DFT results

PBEsol on HSE06 geometries gives interstitial Ru in monoclinic HfO2 (P21/c) (charge +2, spin 1, about Ci symmetry, nucleus: Hf with 7 O at 2.03 to 2.23 Å, 3.8 Å from the atom with the most spin, mean of 2 alike) (remark: the ground state is unsure) an atomic spin population (Voronoi partitioning) of 0.005 electrons. r2SCAN+rVV10//rev-vdW-DF2 gives ring-C6 adsorbed on Mo(321) (ring-C6: a ring of bare carbon atoms) (remark: the same calculation in rev-vdW-DF2 missed its lab check) a formation energy relative to CH4(g) and H2(g) of 9.11 eV.